Computed values

## single F-for-O substitution in a low-density model of amorphous InGaZnO$_4$ at 5.53 g/cm³, parent site O, CN = 4: Ga (1.87 Å), In (2.11, 2.24, 2.42 Å)
r2SCAN results
remark: a learned potential made the glass; not checked against measurements; one site in one model; includes a lasting rearrangement of the glass
(+1/−1) defect level below the bottom of the conduction band: -1.12 eV

## gas-phase dissociative ionization e⁻ + SeCl(OMe) → SeCl⁺ + OCH3 + 2 e⁻
PBE0-D3(BJ)//ωB97X-D3(BJ) results
remark: not checked against measurements
0 K thermochemical threshold energy: 11.47 eV

## amorphous In-Ga-O with In:Ga = 1:1, Ga atom (bonded to 5 O at 1.88 to 2.09 Å) (the lower in coupling of 2 such), undefected host, quenched structure no. 1
r²SCAN with semicore states results
remark: such values missed their lab check; a learned potential made the glass
⁷¹Ga C_Q: -21.3 MHz

## Zr vacancy on Al-terminated D023 Al3Zr(112), unreconstructed, termination with the lowest surface energy
PBEsol results
remark: not checked against measurements
E$_f$^eff at 300 °C (relative to stoichiometric bulk): 1.17 eV

## am-In$_2$O$_3$, O atom (bonded to 3 In; 3.04 Å from the defect) at an O vacancy (charge +2; the missing O was bonded to 4 In; nearest metals In at 2.1 Å, In at 2.2 Å, In at 2.9 Å, In at 3.0 Å and In at 3.9 Å)
r2SCAN results
remark: not checked against measurements; a learned potential made the glass; without the cell's charged background, about 0.2 eV higher per unit of positive charge; with the core hole its sign may differ
initial-state O 1s core-level binding energy shift relative to the O average in the defect-free film: 0.07 eV
O 1s binding energy shift in the initial-state approximation, relative to the same atom without the defect: 0.13 eV

## GdScO$_3$ in its perovskite form, monodomain P21/m phase under 0% (001) epitaxial strain, pseudocubic axes chosen so that a ≤ b, 0 K, lattice vectors fixed
LDA results
remark: not checked against measurements; functionals give different space groups
average total (electronic + ionic) dielectric constant: 23.9
zero-frequency dielectric constant for E ⊥ film plane: 23.1
a-axis static dielectric constant: 22.8
static permittivity in the b direction: 26.1
static relative permittivity along the c axis: 23.0

## am-HfO$_2$ with a surface OH concentration of 6.7 per nm², Cl atom (in Cl4MoO; bonded to Mo; one of 3 alike) of reacted MoOCl4 (split into Cl3MoO (on O) and Cl (on Hf)), adsorption density 0.84 nm⁻²
r²SCAN+rVV10 results
remark: one small patch, and a learned potential made the glass; other products may be lower
Cl–Mo bond length: 2.29 angstrom
z − z(top heavy atom of the adsorbate-free surface): 3.8 angstrom

## dissociative electron ionisation of an isolated Rh(CO)(PH$_3$) molecule into Rh(CO)⁺, neutral PH$_3$ and 2 outgoing electrons
B2GP-PLYP-D3(BJ)//ωB97X-D3(BJ) results
remark: not checked against measurements
0 K thermochemical threshold energy: 9.50 eV

## indium monophosphide, N-for-P substitution, charge state q = 0
r²SCAN + T-matrix and Boltzmann transport results
remark: this method missed its lab check
lattice thermal conductivity (LTC) with 1 × 10^17 defects/cm^3 at T = 300 K: 64.2 W/m-K
phonon thermal conductivity at 300 K and a defect density of 1 × 10¹⁸ cm⁻³: 63.7 W/m-K
phonon contribution to the thermal conductivity at 300 K with 1 × 10¹⁹ defects per cm³: 59.7 W/m-K
κ$_L$ at 300 K with 1 × 10²⁰ defects/cm³: 41.3 W/m-K
lattice thermal conductivity at 300 K for a defect concentration of 1 × 10²¹ cm⁻³: 20.0 W/m-K

## clean (100)-oriented tungsten surface, one impact of a neutral 8 eV He atom, normal incidence, impact parameters 0.81 Å to top-layer W and 1.67 Å to W at depth 1.5 Å, slab at 0 K, depth measured from the topmost host atom, positive inward
r²SCAN molecular dynamics results
remark: one trajectory, not a mean
substrate kinetic energy E$_k$ at 19.3 fs: 0.28 eV
substrate kinetic energy E$_k$ at 23.1 fs: 0.29 eV
substrate kinetic energy E$_k$ at 30.5 fs: 0.28 eV
substrate kinetic energy E$_k$ at 37.5 fs: 0.24 eV
substrate kinetic energy E$_k$ at 44.3 fs: 0.19 eV
substrate kinetic energy E$_k$ at 51.1 fs: 0.14 eV

## cyclo[CCHCHCHCH](ads) on CoAl(110), Al/Co-terminated
rev-vdW-DF2 results
shortest adsorbate-to-substrate C–Al bond distance: 1.98 angstrom
shortest adsorbate-to-substrate C–Co bond distance: 2.07 angstrom
r$_{max}$(C–C), adsorbate-internal bonds: 1.47 angstrom
d(C–H) in the adsorbate: 1.09 angstrom

## otherwise clean Si(001)-2×1 with rebonded SB steps, reaction Br* + H* → HBr(g) (recombinative desorption) at two neighbouring rebonded atoms at a step's foot (Si-Br and Si-H), 4.73 nm² cell
rev-vdW-DF2//r²SCAN+rVV10 results
remark: not checked against measurements; a structure isn't fully relaxed; other bonds change too; the steps were kept buckled, though a level form with spins is lower in some methods
E$_{rxn}$ to fully separated products: 2.90 eV

## SiH$_4$* → SiH$_3$* + H* on Mo(110) precovered with 10.7 O/nm², surface cell area 1.12 nm²
harmonic transition-state theory on r²SCAN+rVV10//rev-vdW-DF2 results
remark: the same calculation in rev-vdW-DF2 missed its lab check on clean surfaces' barriers; the layer has a lower arrangement that the search missed; any barrier to entering the layer is left out
log10 of the reactive sticking coefficient at 300 °C, neglecting site blocking by the layer: -0.5

## TiN(001)/m-HfO$_2$(010)/TiN(001) (+3.7 O/nm²), F on N's site (in the electrode's outer plane; nearest its centre are F at 0.0 Å, Ti at 2.2 Å and Ti at 2.3 Å) in a stack
PBEsol on r²SCAN geometries results
remark: atoms' shifts narrowly missed their lab check; one small model of the interface
defect-induced N 1s XPS binding energy shift in the initial-state approximation for the one atom of the higher-valued of 2 types located 3.0 Å from the center of the defect: 0.05 eV
defect-induced N 1s core-level binding-energy shift without final-state effects, for an individual atom 3.1 Å from the defect centre: -0.02 eV
defect-induced O 1s core-level binding-energy shift without final-state effects, for an individual atom 3.1 Å from the defect centre: 0.05 eV

## gas-phase reaction SiH3(NHtBu) → SiH2 + tBuNH2
transition-state theory on ωB97M(2)//PBE0-D3(BJ) results
remark: not checked against measurements
log10 of the high-pressure-limit unimolecular rate constant k∞ in s⁻¹ at 200 °C: -19.1
log10 of the high-pressure-limit unimolecular rate constant k∞ in s⁻¹ at 300 °C: -13.4
log10 of the high-pressure-limit unimolecular rate constant k∞ in s⁻¹ at 400 °C: -9.5

## amorphous SiO$_2$ film surface with an areal OH density of 4.1/nm², reaction C2F3O2* + H* → CF3COOH at a full inhibitor layer of CF3COOH (bound by CF3COOH + OH* → C2O2F3* + H2O; 3.4 per nm²), 1.45 nm² supercell
transition-state theory on rev-vdW-DF2//r²SCAN+rVV10 results
remark: r2SCAN+rVV10 missed its lab check on layers' densities and losses; a lower path may exist; one patch of a glass that a learned potential made; the adsorbed product is no minimum; the loss may only thin the layer; the products lie above the transition state; the slab has a lower form
log10(net TOF / s⁻¹) at 150 °C, without competing reactions: 5.5
log10(net TOF / s⁻¹) at 250 °C, without competing reactions: 7.8
log10(net TOF / s⁻¹) at 350 °C, without competing reactions: 8.8
log10(net TOF / s⁻¹) at 450 °C, without competing reactions: 9.4

## an O vacancy near the interface of amorphous HfO2 on amorphous InGa3Zn2O8, 1.4 Å into the amorphous InGa3Zn2O8 from interface 1, at a site bonded to 2 Ga + 1 Hf
HSE06 results
remark: one site in one model; a metastable level; the glass itself may hold the carrier; includes a wider rearrangement of the stack; not converged with the cell's size; this method missed its lab check
ε(+1/0) − E$_{VBM}$, a-InGa$_3$Zn$_2$O$_8$: 2.10 eV
(+1/0) charge transition level below the CBM of amorphous InGa$_3$Zn$_2$O$_8$: 0.76 eV
ε(+1/0) − E$_{VBM}$, a-HfO$_2$: 1.58 eV
(+1/0) charge transition level below the CBM of amorphous HfO$_2$: 3.98 eV

## F$_2$ adsorption complex on fully NH-terminated TiN(111), the NH sitting in the following N layer positions, coverage 1.08 per nm², reacted: split into 2 × F (on Ti), 1 F-F bond opened
r²SCAN+rVV10 results
remark: an idealized termination
net Bader charge on the adsorbate's original atoms: -1.40 e
Δφ upon adsorption: 1.61 eV

## dissociation of adsorbed SiHF$_2$ into adsorbed SiHF and F on Ru(0001)
r²SCAN+rVV10//rev-vdW-DF2 results
remark: not checked against measurements; a bond is so stretched that an adsorbate may be little more than its pieces
energy of reaction with all species adsorbed separately: 0.83 eV

## dissociation of an isolated SO$_2$H$_2$ molecule into HSO$_2$ and H⁻ upon capture of a free electron
CCSD(T)//ωB97X-D3(BJ) results
remark: not checked against measurements
0 K thermochemical threshold energy: 2.28 eV

## TS for inward diffusion of C at Si-terminated NiSi$_2$(111), C areal density 2.0 × 10¹⁴ cm⁻², lowest-energy subsurface site no deeper than 2.58 Å ↔ lowest-energy site at 2.58–5.16 Å depth
rev-vdW-DF2 results
maximal displacement magnitude among host atoms: 0.54 angstrom
host-lattice strain energy: 1.99 eV

## aluminium nitride, Mo-for-Al substitution, global-minimum configuration found for each charge state
DD-r²SCAN results
remark: the spin is unsure; not checked against measurements
P$_{min}$ (q = 0), lowest principal value of the elastic dipole tensor P$_{ij}$ (P > 0 for expansion): 2.6 eV
intermediate principal elastic dipole component, charge 0 (sign convention: positive = expansive): 10.3 eV
maximum eigenvalue of the elastic dipole tensor P$_{ij}$ for q = 0 (positive = expansive): 12.3 eV

## the gas-phase reaction GeMe3(SiMe3) → GeMe3 + SiMe3
PBE0-D3(BJ) results
bond dissociation enthalpy (BDE) at 298 K: 304.3 kJ mol⁻¹
ΔrS(298 K, 1 bar): 181 J/(mol K)

## rutile TiO2 with 1 B for Ti and 1 F for O in 8 formula units, lowest arrangement found, stress-free, space group P1
HSE06 on r²SCAN+rVV10 geometries results
remark: not checked against measurements
calculated band gap: 3.79 eV